Simulation summary

According to DFT-r2SCAN, intermetallic CaCu [#166] has a N(E) within ~0.2 eV of EF of 0.551 states/eV per atom, a Drude plasma energy ħω_p along the c axis of 4.766 eV, a ρ × λ (directional average) of 13.89 10⁻¹⁶ Ω m², an in-plane ρλ product of 13.40 10⁻¹⁶ Ω m² and a ρλ along the c-axis of 14.97 10⁻¹⁶ Ω m².
According to DFT-r2SCAN, NaBrF2 [#194] has a static εr of 6.3.